Calculations on Pd/Ru(0001) (single adatom, B step, triangular microfacet) with RPBE (remark: the same calculation in r2SCAN+rVV10 missed its lab check on metal adatoms) yield a step-foot adsorption energy, E_ads = E(slab+atom) − E(slab) − E(atom) of -3.561 eV. With DFT (PBEsol), we obtain for a single Al adatom at a B-type step on Al(111) with Co in every other edge site (remark: the same calculation in r2SCAN+rVV10 missed its lab check on metal adatoms; the adatom is metastable, as it's lower once it enters or rearranges the surface; the adatom is partly embedded, or the surface buckles under it; the clean slab's structure differs between functionals; the added element's arrangement is assumed) a step-foot adsorption energy, E_ads = E(slab+atom) − E(slab) − E(atom) of -3.988 eV. With r²SCAN+rVV10, we obtain for Bi/Cu(111) (single adatom, B step, triangular microfacet) (remark: this method missed its lab check on metal adatoms) a step-foot adsorption energy, E_ads = E(slab+atom) − E(slab) − E(atom) of -3.764 eV. Calculations on a single Pd adatom at a densely packed step edge of Mo(110) with r²SCAN+rVV10 (remark: this method missed its lab check on metal adatoms; the slab's magnetism may be an artefact) yield a step-foot adsorption energy, E_ads = E(slab+atom) − E(slab) − E(atom) of -5.168 eV. Calculations on a single Ni adatom at a close-packed step of fcc Co(100) with r²SCAN+rVV10 (remark: this method missed its lab check on metal adatoms) yield a step-foot adsorption energy, E_ads = E(slab+atom) − E(slab) − E(atom) of -4.493 eV. Calculations on Zr/Pd(111) (single adatom, B step, triangular microfacet) with r²SCAN+rVV10 (remark: this method missed its lab check on metal adatoms; the adatom is metastable, as it's lower once it enters or rearranges the surface; the slab's magnetism may be an artefact) yield a step-foot adsorption energy, E_ads = E(slab+atom) − E(slab) − E(atom) of -8.429 eV. With DFT (PBEsol), we obtain for Ag/Zn(0001) (single adatom, B step, triangular microfacet) (remark: the same calculation in r2SCAN+rVV10 missed its lab check on metal adatoms) a step-foot adsorption energy, E_ads = E(slab+atom) − E(slab) − E(atom) of -2.766 eV. Calculations on a single Sn adatom at a densely packed step edge of Ag(100) with RPBE (remark: the same calculation in r2SCAN+rVV10 missed its lab check on metal adatoms) yield a step-foot adsorption energy, E_ads = E(slab+atom) − E(slab) − E(atom) of -2.871 eV. Calculations on Ag/Zr(0001) (single adatom, B step, triangular microfacet) with r²SCAN+rVV10 (remark: this method missed its lab check on metal adatoms; the slab's magnetism may be an artefact) yield a step-foot adsorption energy, E_ads = E(slab+atom) − E(slab) − E(atom) of -3.528 eV. Calculations on a single Pt adatom at a densely packed step edge of V(110) with r²SCAN+rVV10 (remark: this method missed its lab check on metal adatoms) yield a step-foot adsorption energy, E_ads = E(slab+atom) − E(slab) − E(atom) of -7.615 eV. With RPBE, we obtain for a single Sb adatom at a densely packed step edge of W(110) (remark: not checked against measurements) a step-foot adsorption energy, E_ads = E(slab+atom) − E(slab) − E(atom) of -4.476 eV. With DFT (PBEsol), we obtain for a single Ag adatom at a densely packed step edge of Pt(100) (remark: the same calculation in r2SCAN+rVV10 missed its lab check on metal adatoms) a step-foot adsorption energy, E_ads = E(slab+atom) − E(slab) − E(atom) of -3.506 eV. Calculations on Ti/Mg(0001) (single adatom, B step, triangular microfacet) with DFT (PBEsol) (remark: the same calculation in r2SCAN+rVV10 missed its lab check on metal adatoms; the adatom is metastable, as it's lower once it enters or rearranges the surface) yield a step-foot adsorption energy, E_ads = E(slab+atom) − E(slab) − E(atom) of -3.380 eV. Calculations on a single Cu adatom at an A step (with a square microfacet) of Os(0001) with r²SCAN+rVV10 (remark: this method missed its lab check on metal adatoms) yield a step-foot adsorption energy, E_ads = E(slab+atom) − E(slab) − E(atom) of -4.709 eV. With RPBE, we obtain for a single Mg adatom at a square-microfacet (A-type) step on the Re(0001) surface (remark: the same calculation in r2SCAN+rVV10 missed its lab check on metal adatoms) a step-foot adsorption energy, E_ads = E(slab+atom) − E(slab) − E(atom) of -2.275 eV. Calculations on a single W adatom at a densely packed step edge of Nb(110) with r²SCAN+rVV10 (remark: this method missed its lab check on metal adatoms; the adatom is metastable, as it's lower once it enters or rearranges the surface; the slab's magnetism may be an artefact) yield a step-foot adsorption energy, E_ads = E(slab+atom) − E(slab) − E(atom) of -6.966 eV. With RPBE, we obtain for Sn/Ti(0001) (single adatom, B step, triangular microfacet) (remark: the same calculation in r2SCAN+rVV10 missed its lab check on metal adatoms; the adatom is metastable, as it's lower once it enters or rearranges the surface) a step-foot adsorption energy, E_ads = E(slab+atom) − E(slab) − E(atom) of -4.265 eV. Calculations on a single Sb adatom at a square-microfacet (A-type) step on the Rh(111) surface with r²SCAN+rVV10 (remark: not checked against measurements; the slab's magnetism may be an artefact) yield a step-foot adsorption energy, E_ads = E(slab+atom) − E(slab) − E(atom) of -5.806 eV.